First-principles data

Calculations on Ca2Rh5ZnP2 (P4/mbm, No. 127) with r2SCAN meta-GGA yield an absolute value of the nuclear quadrupole coupling constant of zinc of 5.06 MHz, a maximum zinc nuclear quadrupole resonance (NQR) frequency of 1.52 MHz, an electric field gradient V_zz at P of -0.84 ×10²¹ V/m² and a P quadrupolar asymmetry parameter η_Q of 0.13.
With r2SCAN+rVV10, we obtain for Rb2HfAs2S6 (P-3, No. 147) an absolute value of the nuclear quadrupole coupling constant of hafnium of 196 MHz, a maximum hafnium nuclear quadrupole resonance (NQR) frequency of 42.0 MHz, an electric field gradient V_zz at As of -18.3 ×10²¹ V/m², an As quadrupolar asymmetry parameter η_Q of 0.00, an absolute value of the nuclear quadrupole coupling constant of arsenic of 138 MHz and a maximum arsenic nuclear quadrupole resonance (NQR) frequency of 68.9 MHz.
Calculations on Na2BaPbO4 (I-42m, No. 121) with r2SCAN meta-GGA yield an absolute value of the nuclear quadrupole coupling constant of barium of 20.8 MHz, a maximum barium nuclear quadrupole resonance (NQR) frequency of 10.4 MHz, an electric field gradient V_zz at Pb of 7.37 ×10²¹ V/m², a Pb quadrupolar asymmetry parameter η_Q of 0.00, an electric field gradient V_zz at O of 11.8 ×10²¹ V/m² and an O quadrupolar asymmetry parameter η_Q of 0.12.
With r2SCAN meta-GGA, we obtain for TiTaMnRu (P4mm) an absolute value of the nuclear quadrupole coupling constant of tantalum of 131 MHz, a maximum tantalum nuclear quadrupole resonance (NQR) frequency of 28.0 MHz, an electric field gradient V_zz at Mn of 0.45 ×10²¹ V/m², a Mn quadrupolar asymmetry parameter η_Q of 0.00, an absolute value of the nuclear quadrupole coupling constant of manganese of 3.62 MHz and a maximum manganese nuclear quadrupole resonance (NQR) frequency of 1.09 MHz.
With r2SCAN+U+rVV10, we obtain for Cs2RbMn2Br7 (I4/mmm) an absolute value of the nuclear quadrupole coupling constant of rubidium of 1.15 MHz, a maximum rubidium nuclear quadrupole resonance (NQR) frequency of 0.573 MHz, an electric field gradient V_zz at Mn of -1.08 ×10²¹ V/m², a Mn quadrupolar asymmetry parameter η_Q of 0.00, an absolute value of the nuclear quadrupole coupling constant of manganese of 8.65 MHz and a maximum manganese nuclear quadrupole resonance (NQR) frequency of 2.60 MHz.
Calculations on CaLaCu2O5 (P4/mmm, No. 123) with r2SCAN meta-GGA yield an absolute value of the nuclear quadrupole coupling constant of lanthanum of 7.54 MHz, a maximum lanthanum nuclear quadrupole resonance (NQR) frequency of 1.62 MHz, an electric field gradient V_zz at Cu of -1.54 ×10²¹ V/m², a Cu quadrupolar asymmetry parameter η_Q of 0.00, an absolute value of the nuclear quadrupole coupling constant of copper of 8.18 MHz and a maximum copper nuclear quadrupole resonance (NQR) frequency of 4.09 MHz.
Calculations on C13H13CuKN2O3S (P-1) with r2SCAN+rVV10 yield an absolute value of the nuclear quadrupole coupling constant of copper of 28.2 MHz, a maximum copper nuclear quadrupole resonance (NQR) frequency of 15.5 MHz, an electric field gradient V_zz at S of 19.6 ×10²¹ V/m², a S quadrupolar asymmetry parameter η_Q of 0.04, an absolute value of the nuclear quadrupole coupling constant of sulfur of 32.9 MHz and a maximum sulfur nuclear quadrupole resonance (NQR) frequency of 16.5 MHz.
Calculations on Pd4In3Sn (Im-3m) with r2SCAN meta-GGA yield an absolute value of the nuclear quadrupole coupling constant of indium of 51.6 MHz, a maximum indium nuclear quadrupole resonance (NQR) frequency of 8.61 MHz and an electric field gradient V_zz at Sn of 0.00 ×10²¹ V/m².
With r2SCAN meta-GGA, we obtain for CaPdCd2 (Pnma) an absolute value of the nuclear quadrupole coupling constant of palladium of 135 MHz, a maximum palladium nuclear quadrupole resonance (NQR) frequency of 39.9 MHz, an electric field gradient V_zz at Cd of 10.6 ×10²¹ V/m² and a Cd quadrupolar asymmetry parameter η_Q of 0.77.
Calculations on Th2TaNbN6 (P21/c, No. 14) with r2SCAN meta-GGA yield an absolute value of the nuclear quadrupole coupling constant of tantalum of 610 MHz, a maximum tantalum nuclear quadrupole resonance (NQR) frequency of 121 MHz, an electric field gradient V_zz at Nb of 3.07 ×10²¹ V/m², a Nb quadrupolar asymmetry parameter η_Q of 0.86, an absolute value of the nuclear quadrupole coupling constant of niobium of 23.7 MHz and a maximum niobium nuclear quadrupole resonance (NQR) frequency of 3.71 MHz.
Calculations on Mg3Cu2AgIn3 (P-62m, No. 189) with r2SCAN meta-GGA yield an absolute value of the nuclear quadrupole coupling constant of indium of 109 MHz and a maximum indium nuclear quadrupole resonance (NQR) frequency of 18.0 MHz.
With r2SCAN meta-GGA, we obtain for Ba2In3Ga4Ge (P-4m2, No. 115) an absolute value of the nuclear quadrupole coupling constant of germanium of 51.2 MHz and a maximum germanium nuclear quadrupole resonance (NQR) frequency of 8.53 MHz.